Computed values

Task: estimate the r2SCAN meta-GGA result for ZrTi$_2$Co$_2$ (space group I4/mmm).
Answer: computed VBM–CBM gap 0.00 eV

Q: What does r2SCAN meta-GGA give for CoRhPt$_6$ (space group P4/mmm)?
A: The B$_0$ is 246 GPa.